Within PBEsol, GeSi₇ (#215) (-1.2% uniaxial strain along [111]) is found to have an energy relative to the unstrained cell of 1.586 meV/atom and a uniaxial stress, positive in tension of -2.076 GPa.
Within r2SCAN, GaAlN₂ (#160) (+1% uniaxial strain along [11-20], other dimensions held) is found to have an energy relative to the unstrained cell of 1.273 meV/atom and a uniaxial stress, positive in tension of 3.965 GPa.
AcSCl (#216) (-1% biaxial strain in the (111) plane) was studied in PBEsol, where its energy relative to the unstrained cell equals 1.439 meV/atom and its mean in-plane stress, positive in tension equals -0.779 GPa.
Within GFN1-xTB (tight binding), In₃Al₂P₄Sb (#160) (+3% biaxial strain in the (0001) plane) is found to have an energy relative to the unstrained cell of 15.97 meV/atom and a mean in-plane stress, positive in tension of 3.291 GPa.
ZnGeO₃ (#38) (+1% uniaxial strain along [010]) was studied in r2SCAN, where its energy relative to the unstrained cell equals 0.904 meV/atom and its uniaxial stress, positive in tension equals 2.048 GPa.
CdZn₄Se₂Te₃ (#160) (-1% uniaxial strain along [1-100]) was studied in PBEsol, where its energy relative to the unstrained cell equals 0.505 meV/atom and its uniaxial stress, positive in tension equals -0.601 GPa.
Within CHGNet 0.3.0 (machine-learned potential), Pd₂Cl₅F₃ (#8) (-1.2% biaxial strain in the (001) plane) is found to have an energy relative to the unstrained cell of 0.671 meV/atom and a mean in-plane stress, positive in tension of -0.425 GPa.
Within PBEsol, Mg₃BN₃ (#123) (+2% uniaxial strain along [001]) is found to have an energy relative to the unstrained cell of 3.020 meV/atom and a uniaxial stress, positive in tension of 4.799 GPa.
Within PET-MAD-S 1.6+D3(BJ) (machine-learned potential), wurtzite CdS (+1.5% biaxial strain in the (0001) plane) is found to have an energy relative to the unstrained cell of 3.060 meV/atom and a mean in-plane stress, positive in tension of 1.306 GPa.
Within PET-OMat-S (machine-learned potential), KTlS₃ (#36) (+1.12% shear strain between [001] and [010]) is found to have an energy relative to the unstrained cell of 0.072 meV/atom and a shear stress of 0.079 GPa.
AlB₂N₃ (#156) (-0.5% uniaxial strain along [11-20]) was studied in optPBE-vdW, where its energy relative to the unstrained cell equals 0.298 meV/atom and its uniaxial stress, positive in tension equals -2.369 GPa.
Pt₄Pd₃Si (#139) (+3.38% shear strain between [110] and [001]) was studied in PET-OMat-S (machine-learned potential), where its energy relative to the unstrained cell equals 3.393 meV/atom and its shear stress equals 2.163 GPa.